PBEsol gives Bi₃RhMn (No. 65) a max. current spin polarization P_max over all directions (e–ph scattering only) of 0.00 %, a magnitude of the mean phonon-limited current spin polarization of 0.00 % and a lowest principal resistivity ρ_min at 300 K (phonon scattering only) of 71.58 uOhm cm.
PBEsol predicts that dimanganese arsenide (Mn₂As) (No. 129) has a max. current spin polarization P_max over all directions (e–ph scattering only) of 0.00 %, a magnitude of the mean phonon-limited current spin polarization of 0.00 % and a lowest principal resistivity ρ_min at 300 K (phonon scattering only) of 130.24 uOhm cm.